Calculated properties

crystal, symmetry, functional, magnetic moment per atom [μB/atom]
Mo6AgC, R-3m, r²SCAN, 0.00